Calculated properties

At the harmonic transition-state theory on optB88-vdW//rev-vdW-DF2 level, the reaction IrCp(CO)2* → Ir(CO)2* + (Cp)* on Ir(211) precovered with 1.6 (Cp) per nm² (1.82 nm² cell) (remark: the same calculation in rev-vdW-DF2 missed its lab check on clean surfaces' barriers; no saddle, and the path may rise further; may be too fast, as any rise to the separated fragments isn't counted) shows a log10 of the forward rate constant in s⁻¹ (200 °C) of 10.7, a log10 of the forward rate constant in s⁻¹ (300 °C) of 11.1, a log10 of the forward rate constant in s⁻¹ (400 °C) of 11.3 and a log10 of the reaction probability per collision from the gas (300 °C, if the layer doesn't block it) of 0.0.
According to r2SCAN ΔSCF on r2SCAN+rVV10 geometries, an F atom (in FN; bonded to N) of reacted NF3 (split into FN (on Cu) and 2 × F (on Cu)) on clean Cu(100) (0.99 nm⁻² coverage) (remark: its lab check passed, but had no case like this; other products may be lower) has a core-level F 1s binding energy (from the Fermi level, calibrated to one measured line) of 683.62 eV.
At the PBEsol ΔSCF on r2SCAN+rVV10 geometries level, a C atom (bonded to 2 H, C and Al, and to W of the surface; C-C 1.52 Å, C-Al 2.16 Å, C-surface W 2.44 Å) of intact adsorbed AlEt3 on bare W(110) (coverage 0.88 per nm²) (remark: its lab check passed, but had no case like this; at best metastable, as a reacted form is lower) shows a core-level C 1s binding energy (from the Fermi level, calibrated to one measured line) of 284.29 eV.
At the G₀W₀@r2SCAN + r2SCAN relaxation energies level, Ru on Al's site in Al8SbAs7 in F-43m (an ordered alloy, on the 16e site with 3 As + 1 Sb neighbours at a mean 2.49 Å) (remark: less sure for a partly filled d or f shell; not converged with the cell's size; not checked against measurements) shows a transition level above valence band (+1/0) of 1.04 eV.
At the r2SCAN-D4/SMD//B3LYP-D4 level, the H3PO4-aided aqueous reaction of water with the SiGe model cluster Si(OH)3-GeH3 that breaks the Si–Ge bond (1 M etchant, 3 more waters treated explicitly, associative channel) (remark: this method missed its lab check; ωB97M-V's barriers for Ge and SiGe are far above those from measured etch rates) shows a Gibbs energy barrier at 25 °C (largest rise from the reactants or any minimum reached first) of 80.5 kJ/mol and a log10 of the Eyring rate per bond in s⁻¹ (25 °C, 1 mol/L of etchant) of -1.3.
According to r2SCAN ΔSCF on HSE06 geometries, a Si atom (bonded to 3 O at 1.66 to 1.84 Å and 1 Hf at 2.80 Å; 1.3 Å from the defect's centre; 0.7 Å into the amorphous SiO2 from the SiO2/HfO2 interface nearest the channel's upper face) at an O vacancy (charge 0; 0.1 Å into the amorphous HfO2 from the SiO2/HfO2 interface nearest the channel's upper face) in a stack of HfO2/SiO2 on Si(001) (remark: atoms' shifts narrowly missed their lab check; one small model of the interface; includes a wider rearrangement of the stack; atoms move off their sites; a final state kept from drawing electrons into an empty level; the frozen core made Si's shifts 12% too large in test molecules) has a core-level Si 2p binding-energy shift (relative to the same atom without the defect) of -0.94 eV.
According to r2SCAN, the hydrogen–vacancy complex (H_i–v_Al) in AlN (charge -1, C1 but nearly Cs symmetry, local vibrational mode: the 2nd highest of 3, a bend or wag of H across its bond to N) has an isotope shift of the harmonic wavenumber (¹⁵N in place of ¹⁴N at an N 1.03 Å from the defect's H) of -2.6 cm-1.
According to HISS, Hf on Si's site near the interface of orthorhombic Hf0.5Zr0.5O2(100) on amorphous SiO2 (2.1 Å into the amorphous SiO2 from interface 2, at a site bonded to 4 O) (remark: one site in one model; includes a wider rearrangement of the stack; involves a charge at which the stack's own anions bond to each other; not converged with the cell's size; its depth differs with its charge; the same calculation in HSE06 missed its lab check) has an effective correlation energy U (charge +3) of -0.48 eV, an effective correlation energy U (charge +2) of 0.52 eV and an effective correlation energy U (charge +1) of 0.04 eV.
At the HSE06 on r2SCAN+rVV10 geometries level, layered hexagonal ZnS doped with 25 cat% Cd, held flat (fully relaxed, single Zn36Cd12S48 SQS) (remark: not checked against measurements) shows an energy relative to the wurtzite phase of 301.2 meV per formula unit.
According to r2SCAN+rVV10, ZrO2 (monoclinic, P21/c) (ε_xx = ε_yy = +2% referred to the polar phase's (101) plane, this phase's own lowest-energy orientation) (remark: not checked against measurements) has an energy relative to the polar Pca21 film of 14.2 meV per formula unit.
At the r2SCAN+rVV10 level, the band of the Ga-O stretch of O bonded to Ga and Si (one mode per cell) at the reacting site before the step O-H* + O-SiH2(NEt2)* → (O)2SiH2* + HNEt2 (earlier: SiH2(NEt2)2 binds at O-H and loses NEt2 as HNEt2) on a-InGaZnO4 surface at a coverage of 6.9 OH/nm² (A_cell = 1.2 nm²) (remark: such values missed their lab check in r2SCAN+rVV10; one small patch, and a learned potential made the glass) shows a harmonic wavenumber of 591 cm-1.
At the PBEsol level, TiO2:Lu,Ta (rutile, 1 Lu_Ti + 1 Ta_Ti in 16 f.u.) (T = 0 K, single domain, strain fixed at the zero-stress geometry, most favorable configuration found, SG Cm, ideal rutile cell axes, a ≤ b) (remark: the same calculation in r2SCAN+rVV10 missed its lab check; the rutile cell can't hold a distortion that may lower it; functionals disagree on how polar it is; undoped rutile TiO2 comes out much too soft) shows a permittivity between fields of ±1 MV/cm (along b) of 255, a polarization induced by 1 MV/cm (along b, in the stiffer sense) of 22.26 μC/cm², an energy density stored at 1 MV/cm (along b, in the stiffer sense) of 10.25 J/cm³, a polarization induced by 1 MV/cm (along b, in the softer sense) of 22.77 μC/cm² and an energy density stored at 1 MV/cm (along b, in the softer sense) of 10.63 J/cm³.